| Compound | System | Method | Remark | Result |
|---|---|---|---|---|
| MoCl4 adsorbed on the Mo(110) surface precovered with 6.2 × 10^14 O atoms/cm² | slab cell with a surface area of 1.12 nm² | r²SCAN+rVV10//rev-vdW-DF2 | the same calculation in rev-vdW-DF2 missed its lab check on clean surfaces; the layer rearranges into a higher form than its reference, and a lower one may exist; it may split as it lands | E_ads (negative if bound) -4.80 eV |
| Pt(MeCp)Me3 adsorbed on amorphous Al2O3 with 7.2 OH per nm² | not dissociated, surface concentration 0.90E14 cm-2 | r²SCAN+rVV10 | not checked against measurements; one small patch, and a learned potential made the glass; the surface is metastable, as it has a lower form | adsorption energy E_ads (negative = exothermic) -0.95 eV |
| isobutane adsorbed on α-cristobalite SiO2(101) with 4.9 single silanols per nm² | not dissociated, surface concentration 0.61E14 cm-2 | HSE06-D3//r²SCAN+rVV10 | the same calculation in r2SCAN+rVV10 missed its lab check | adsorption energy E_ads (negative = exothermic) -0.40 eV |
| dimethylaluminum chloride, Me2AlCl, on Si(111) with a single Cl atop each top-layer Si | not dissociated, surface concentration 0.87E14 cm-2 | CCSD(T)-corrected RPA+rSE//r²SCAN+rVV10 | not checked against measurements; counts from the monomer, though the vapour can be largely dimers | adsorption energy E_ads (negative = exothermic) -0.37 eV |
| H2 adsorbed on Ru(0001) precovered with 1.9 dmbd per nm² | 1.59 nm² cell, dmbd: 2,3-dimethylbutadiene | RPBE//rev-vdW-DF2 | the same calculation in rev-vdW-DF2 missed its lab check on clean surfaces; an adsorbed state may be short-lived | E_ads (negative if bound) -0.15 eV |
| HfCp(NMe2)3 adsorbed on β-Si3N4(0001) with 6.0 OH and 6.0 NH per nm² | not dissociated, surface concentration 0.67E14 cm-2 | HSE06-D3//r²SCAN+rVV10 | not checked against measurements; the surface is metastable, as it has a lower form; at best metastable, as a reacted form is lower in r2SCAN+rVV10 | adsorption energy E_ads (negative = exothermic) -1.03 eV |
| SF4 on NH-terminated TiN(111), with 1 ML NH in the next-layer N sites | not dissociated, surface concentration 1.08E14 cm-2 | vdW-DF2 | not checked against measurements; an idealized termination | adsorption energy E_ads (negative = exothermic) -0.52 eV |
| Hf(MeCp)2Me(OMe) adsorbed on amorphous HfO2 with 6.7 OH per nm² | not dissociated, surface concentration 0.42E14 cm-2 | rev-vdW-DF2//r²SCAN+rVV10 | not checked against measurements; one small patch, and a learned potential made the glass | adsorption energy E_ads (negative = exothermic) -1.23 eV |